{"formula": "CdSnS", "sg": "P3m1", "case": "+1.2% biaxial strain in the (0001) plane", "xc": "DFT (PBEsol)", "volume [A^3/atom]": 23.2}
{"formula": "cubic Cu1 Pt1", "sg": "No. 221", "xc": "vdW-DF2", "calculated band gap [eV]": 0.00}
{"formula": "tetragonal Mg1 Nb2", "sg": "No. 139", "xc": "PBEsol+DMFT", "largest screened d-shell local moment in the paramagnetic phase [μB]": 0.177, "maximum instantaneous local moment of a d shell [μB]": 1.793, "m*/m_band": 1.145}
{"formula": "monoclinic Cd1 Hg1 Pb1 S4 Zn1", "sg": "No. 8", "xc": "PET-OMAD-S (machine-learned potential)", "heat of formation [eV/atom]": -0.45}
{"formula": "tetragonal C2 Sn3", "sg": "No. 119", "xc": "DFT (PBEsol)", "calculated band gap [eV]": 0.00}
{"formula": "hexagonal TiB2", "xc": "DFT (LDA)", "heat of formation [eV/atom]": -1.19, "expt.": "formation enthalpy = -323.84 kJ/mol (AlB2 type, 298 K)"}
{"formula": "monoclinic S3 Se3 Sn4 Zn2", "sg": "No. 12", "case": "under 3 GPa", "xc": "DFT (r2SCAN)", "first-shell S bond distance (max.) [Å]": 2.895, "volume change [%]": -6.210}
{"formula": "TiSn3S4Se4", "sg": "Pm", "case": "+1.5% uniaxial strain along [010]", "xc": "r2SCAN+rVV10", "E_strain [meV/atom]": 1.503, "σ_uniaxial (tensile > 0) [GPa]": 1.496}
{"formula": "triclinic C7H5NO5", "sg": "No. 2", "case": "+1.5% (001) biaxial strain, out-of-plane dimension fixed", "xc": "r2SCANh", "calculated Eg^dir [eV]": 3.550}
{"formula": "rhombohedral Ba4 S1 Se3", "sg": "No. 166", "xc": "DFT (r2SCAN)", "unit-cell parameter a [Å]": 4.658, "c-axis lattice parameter [Å]": 45.66, "density [g/cc]": 4.751, "mean distance to the closest neighbouring atom [Å]": 3.286}
{"formula": "orthorhombic C3 S2", "sg": "No. 64", "case": "+1.5% [100]/[010] shear strain", "xc": "HSE06+D3", "mean distance to the closest neighbouring atom [Å]": 1.380, "shortest S–neighbor distance in the first coordination shell [Å]": 1.542, "first-shell S bond distance (max.) [Å]": 1.542}
{"formula": "monoclinic Ag1 F4 Pd1", "sg": "No. 12", "xc": "AM05", "volume [A^3/atom]": 14.6}
{"formula": "hexagonal O1 Zr3", "sg": "No. 182", "case": "under 10 GPa", "xc": "DFT (r2SCAN)", "calculated band gap [eV]": 0.00}
{"formula": "tetragonal Ag2 Al4 Co1 Ni1", "sg": "No. 99", "xc": "PBEsol+DMFT", "calculated band gap [eV]": 0.00}
{"formula": "Co5In2Ni", "sg": "R3m", "xc": "DFT (r2SCAN)", "net spin moment [Bohr magnetons per atom]": 1.22}
{"formula": "monoclinic Ba1 Fe1 La1 O6 Ta1", "sg": "No. 8", "xc": "DFT (PBEsol)", "heat of formation [eV/atom]": -2.79}
{"formula": "rhombohedral In1 Mn2 Pd4 Sn1", "sg": "No. 166", "case": "NM calculation", "xc": "vdW-DF-cx", "remark": "doubtful: it includes the strain energy of another functional's geometry", "E − EFM (FM-initialized reference) [meV per Mn atom]": 1860}
{"formula": "monoclinic Ag1 Au1 K2 P2 Rb2", "sg": "No. 6", "case": "+0.75% equibiaxial strain in (010)", "xc": "hybrid DFT (HSE06)", "unit-cell parameter a [Å]": 6.404, "b lattice parameter [Å]": 12.32, "c-axis lattice parameter [Å]": 6.407, "density [g/cc]": 4.199, "mean distance to the closest neighbouring atom [Å]": 2.933, "shortest Ag–neighbor distance in the first coordination shell [Å]": 2.448}
{"formula": "monoclinic As1 Ga1 O4", "sg": "No. 12", "xc": "DFT (PBEsol)", "calculated Eg^dir [eV]": 1.565}
{"formula": "trigonal Cr1 F6 Rh1", "sg": "No. 163", "case": "constrained to the CuRhF6 lattice", "xc": "DFT (PBEsol)", "net spin moment [Bohr magnetons per atom]": 0.38}
{"formula": "SrPd4O8", "sg": "R-3m", "case": "+1.5% biaxial strain in the (0001) plane", "xc": "PET-MAD-S 1.6 (machine-learned potential)", "volume [A^3/atom]": 14.9}
{"formula": "tetragonal Cu1 F1 Sr1 Te1", "sg": "No. 129", "xc": "DFT (r2SCAN)", "heat of formation [eV/atom]": -2.13}
{"formula": "cubic Cu2 Mg1 Y1", "sg": "No. 225", "xc": "PET-OMat-S (machine-learned potential)", "isotropic shear modulus μ (Hill approximation) [GPa]": 17.48, "modulus of elasticity (Hill average) [GPa]": 48.29, "elastic tensor component C11 [GPa]": 91.59, "elastic tensor component C12 [GPa]": 55.84, "elastic tensor component C44 [GPa]": 17.22, "Poisson's ratio (Voigt–Reuss–Hill average)": 0.381}
{"formula": "triclinic C8H8OSe2", "sg": "No. 2", "xc": "rVV10", "volume [A^3/atom]": 10.8}